Calculated properties

Within r²SCAN+rVV10, the etch step (*O)Si(OH)3 + H2O(g) → *OH + Si(OH)4(g) (H2O breaking the last Si-O back bond; once the site has reacted with 1 H2O) on α-quartz SiO$_{2}$(0001) with a silanol number of 9.7 OH/nm² (all geminal) (cell area 1.44 nm²) is found to have a zero-point contribution to the activation barrier measured from the adsorbed reactant of -0.04 eV, a ZPE correction to the transition-state energy relative to the separated reactants of 0.07 eV, a ZPE correction to E$_{ads}$ (before reaction) of 0.11 eV and a change in zero-point energy from isolated reactants to isolated products of 0.01 eV.